Calculated properties

With HSE06 on r2SCAN geometries, we obtain for a Zn atom (bonded to 4 O; 3.83 Å from the defect) at an O vacancy holding one H (charge +1; as H on metal; the missing O was bonded to 1 In and 2 Ga; nearest metals Ga at 1.8 Å, In at 1.9 Å, Ga at 2.8 Å, Ga at 3.3 Å and Ga at 3.4 Å) in a-In–Ga–Zn–O with cation ratio In:Ga:Zn = 2:3:1 (remark: such values missed their lab check; a learned potential made the glass) a ⁶⁷Zn quadrupolar coupling constant C_Q of 21.7 MHz. With DFT-r2SCAN, we obtain for a Zn atom (bonded to 4 O at 1.93 to 2.00 Å) in non-crystalline In-Zn oxide of metal composition In:Zn = 1:2 (sample 4, generated by quenching, no defect introduced) (remark: such values missed their lab check; a learned potential made the glass) a ⁶⁷Zn quadrupolar coupling constant C_Q of -14.1 MHz and a η<sub>Q</sub> of 0.64. With DFT-r2SCAN, we obtain for a Zn atom (bonded to 5 O at 1.85 to 2.32 Å) in non-crystalline Ga-Zn oxide of metal composition Ga:Zn = 1:5 (sample 3, generated by quenching, no defect introduced) (remark: such values missed their lab check; a learned potential made the glass) a ⁶⁷Zn quadrupolar coupling constant C_Q of -32.5 MHz and a η<sub>Q</sub> of 0.37. Calculations on a Zn atom (bonded to 4 O at 1.93 to 2.08 Å) in non-crystalline In-Zn oxide of metal composition In:Zn = 1:3 (sample 5, generated by quenching, no defect introduced) with HSE06 on r2SCAN geometries (remark: such values missed their lab check; a learned potential made the glass) yield a ⁶⁷Zn quadrupolar coupling constant C_Q of 33.3 MHz. With DFT-r2SCAN, we obtain for a Zn atom (bonded to 4 O at 1.93 to 2.03 Å) in amorphous In-Ga-Zn oxide (In:Ga:Zn = 1:2:1) (defect-free, quenched sample 7) (remark: such values missed their lab check; a learned potential made the glass) a ⁶⁷Zn quadrupolar coupling constant C_Q of 17.1 MHz and a η<sub>Q</sub> of 0.80. With LAK on r2SCAN geometries, we obtain for a Zn atom (neighbours O at 1.91, 1.96 and 2.07 Å; H at 1.60 Å; nearest metal Zn at 2.82 Å; 1.6 Å from the defect) at an O vacancy with one H 2.3 Å away (charge -1; as H on metal; the missing O was bonded to 1 In and 3 Zn; the metals nearest to the vacant site are In at 1.5 Å, Zn at 1.7 Å, Zn at 1.9 Å, Zn at 2.4 Å and Zn at 3.4 Å) in non-crystalline In-Zn oxide of metal composition In:Zn = 1:1 (remark: such values missed their lab check; a learned potential made the glass; it may ionize in a larger cell; metals trap two of the electrons, and in HSE06 such forms are almost never as stable as charge +1; the sign means little, as η is near 1) a ⁶⁷Zn quadrupolar coupling constant C_Q of 23.3 MHz and a η<sub>Q</sub> of 0.91. With HSE06 on r2SCAN geometries, we obtain for a Zn atom (bonded to 4 O at 1.95 to 2.07 Å) in amorphous In-Ga-Zn oxide (In:Ga:Zn = 3:1:1) (defect-free, quenched sample 5) (remark: such values missed their lab check; a learned potential made the glass; the sign means little, as η is near 1) a ⁶⁷Zn quadrupolar coupling constant C_Q of -18.0 MHz. With HSE06 on r2SCAN geometries, we obtain for a Zn atom (bonded to 4 O at 1.88 to 2.14 Å) in non-crystalline Ga-Zn oxide of metal composition Ga:Zn = 1:2 (sample 6, generated by quenching, no defect introduced) (remark: such values missed their lab check; a learned potential made the glass) a ⁶⁷Zn quadrupolar coupling constant C_Q of 27.5 MHz. With DFT-r2SCAN, we obtain for a Zn atom (bonded to 4 O at 1.96 to 2.03 Å) in amorphous In-Zn oxide (In:Zn = 1:5) (defect-free, quenched sample 5) (remark: such values missed their lab check; a learned potential made the glass; the sign means little, as η is near 1) a ⁶⁷Zn quadrupolar coupling constant C_Q of 7.2 MHz and a η<sub>Q</sub> of 0.93. With LAK on r2SCAN geometries, we obtain for a Zn atom (bonded to 4 O; 2.43 Å from the defect) at interstitial H (charge -1; as a hydroxyl; nearest metals Zn at 2.4 Å, Zn at 2.4 Å, Zn at 2.6 Å, Zn at 2.7 Å and Zn at 3.2 Å) in non-crystalline Ga-Zn oxide of metal composition Ga:Zn = 1:1 (remark: such values missed their lab check; a learned potential made the glass; metals trap two of the electrons; includes a lasting rearrangement of the glass) a ⁶⁷Zn quadrupolar coupling constant C_Q of -7.8 MHz. With DFT-r2SCAN, we obtain for a Zn atom (bonded to 4 O at 1.89 to 2.11 Å) in a-In–Ga–Zn–O with cation ratio In:Ga:Zn = 1:3:2 (sample 8, generated by quenching, no defect introduced) (remark: such values missed their lab check; a learned potential made the glass) a ⁶⁷Zn quadrupolar coupling constant C_Q of -22.7 MHz and a η<sub>Q</sub> of 0.84. With DFT-r2SCAN, we obtain for a Zn atom (bonded to 4 O and 1 H; to 4 O without the defect; 1.86 Å from the defect) at interstitial H (charge -1; as H on metal; nearest metals Ga at 1.7 Å, Zn at 1.9 Å, Zn at 2.6 Å, Ga at 3.1 Å and Ga at 3.3 Å) in a-In–Ga–Zn–O with cation ratio In:Ga:Zn = 1:4:1 (remark: such values missed their lab check; a learned potential made the glass; usually not the lowest form at this charge) a ⁶⁷Zn quadrupolar coupling constant C_Q of -20.8 MHz and a η<sub>Q</sub> of 0.50.